Calculated properties

In the lab, SiC (6H, P63mc) shows a hole mass of 1 m_e (p-type, Hall measurements). Calculations on 15R-silicon carbide [R3m, No. 160] with revTPSS yield a directional harmonic mean hole mass ⟨1/mh*⟩⁻¹ of 0.610 m_0.
Calculations on SnGeSi2O8 [P1, No. 1] with GLLB-SC (remark: doubtful) yield a directional harmonic mean hole mass ⟨1/mh*⟩⁻¹ of 3.726 m_0.
Calculations on In2GaYN4 [Pm, No. 6] (ε_[001] = -2%, uniaxial) with DFT (PBEsol) yield a directional harmonic mean hole mass ⟨1/mh*⟩⁻¹ of 2.111 m_0, a strain energy per atom of 2.712 meV atom⁻¹ and a uniaxial stress (tension positive) of -2.792 GPa.
Calculations on In4AlP5 [R3m, No. 160] with r2SCAN+rVV10 yield a directional harmonic mean hole mass ⟨1/mh*⟩⁻¹ of 0.225 m_0.
With DFT-LDA, we obtain for MgHgZn3S5 [R3m, No. 160] a directional harmonic mean hole mass ⟨1/mh*⟩⁻¹ of 0.453 m_0.
Calculations on Al3GaSb2As2 [Cmm2] (+1.2% biaxial strain in the (001) plane) with SCAN yield a directional harmonic mean hole mass ⟨1/mh*⟩⁻¹ of 0.180 m_0.
With r2SCAN+D3(BJ), we obtain for Mo4Se7Te [Cm] (+2% uniaxial strain along [001]) a directional harmonic mean hole mass ⟨1/mh*⟩⁻¹ of 0.939 m_0, a strain energy per atom of 3.999 meV atom⁻¹ and a uniaxial stress (tension positive) of 3.114 GPa.
With DFT (PBE), we obtain for YScO3 (yttrium scandate) [R-3c, No. 167] a directional harmonic mean hole mass ⟨1/mh*⟩⁻¹ of 0.772 m_0.